r2SCAN+rVV10 run on Ni3GeTe2 (P6_3/mmc, No. 194) finished: density = 7.70 g/cm³, energy above competing phases = 6 meV/atom, cohesive energy = 4.22 eV/atom, states at Fermi level = 0.56 per eV per atom [experiment: density = 7.89 g/cm³ (hexagonal, X-ray density)]
r2SCAN+rVV10 run on Mg2Cd2Te3Se(010) slab (Cm, No. 8) finished: ionization potential = 5.8 eV
r2SCAN meta-GGA run on Ba3Cu4Sb4 (C2/m, No. 12) finished: shear modulus = 30 GPa, Young's modulus = 76 GPa
G0W0 with spin-orbit coupling run on mullite-type Bi2Al4O9 finished: calculated band gap = 4.8 eV
the study of adsorption in BEEF-vdW (on RPBE's structures) run on NdTe(100) slab (Fm-3m, No. 225) finished: spread of the adsorption energy of H over BEEF-vdW's ensemble = 0.14 eV
GGA-PBEsol run on Zr2GaN (P6_3/mmc, No. 194) finished: magnetic moment = 0.0 μB/atom
r2SCAN meta-GGA run on Ba8Ca3Nb5O24 (I4/mmm, No. 139) finished: density = 5.74 g/cm³, energy above competing phases = 36 meV/atom, cohesive energy = 6.24 eV/atom, states at Fermi level = 0.24 per eV per atom
r2SCAN+U run on Sr16V12O39 (P-1, No. 2) finished: density = 5.23 g/cm³, energy above competing phases = -1 meV/atom
r2SCAN+rVV10 run on Sc2BiS (R-3m, No. 166) finished: volume = 22 Å³/atom
r2SCAN meta-GGA run on ZrMoSi (Pnma) finished: shear modulus = 107 GPa, Young's modulus = 269 GPa
r2SCAN meta-GGA run on LaGaTeO6(10-12) slab (P-31c, No. 163) finished: surface energy = 1.1 J/m2
r2SCAN meta-GGA run on calcite-type ScBO3 (R-3c) finished: formation energy = -3.3 eV/atom
r2SCAN+rVV10 run on Ba4Bi4Se11 (Pnnm, No. 58) finished: magnetic moment = 0.0 μB/atom
r2SCAN meta-GGA run on LaPd3Te4 (Pm-3n, No. 223) finished: magnetic moment = 0.0 μB/atom
r2SCAN+rVV10 run on LaPd2GeSb (P4/nmm, No. 129) finished: elongation of the equilibrium shape = 1.01, flatness of the equilibrium shape = 1, share of the equilibrium shape on its main form of face = 31 %, mean surface energy of the equilibrium shape = 1.26 J/m², formation energy of a 5 nm particle = -0.761 eV per atom, sphericity of the equilibrium shape = 0.96
r2SCAN+rVV10 run on Ti4NiAg (P4/mmm, No. 123) (remark: the magnetic order is undecided) finished: magnetic moment = 0.0 μB/atom